DFT results

BiCo3F12 [No. 229] by r2SCAN meta-GGA -> max. atomic spin moment m_s 3.230 Bohr magnetons